We ran PBEsol on HSE06 geometries on Ba on Zr's site in monoclinic ZrO2 (space group P21/c) (charge -1, spin 1/2, about C1 symmetry, nucleus: Ba with 8 O at 2.39 to 3.28 Å, part of the defect, 4.45 Å from the atom with the most spin) (remark: this charge is never the stable one) and found that its ¹³⁷Ba nuclear quadrupole coupling constant is -112 MHz and its N↑ − N↓ in the atom's Voronoi cell is 0.027 electrons.
We ran PBEsol on HSE06 geometries on the Ba–H complex (Ba_Hf–H_i) in baddeleyite-type hafnium(IV) oxide (charge 0, spin 1/2, about C1 symmetry, nucleus: Ba with 8 O at 2.39 to 3.22 Å and 1 H at 2.95 Å, part of the defect, 4.43 Å from the atom with the most spin) (remark: this charge is never the stable one) and found that its ¹³⁷Ba nuclear quadrupole coupling constant is -124 MHz and its N↑ − N↓ in the atom's Voronoi cell is 0.027 electrons.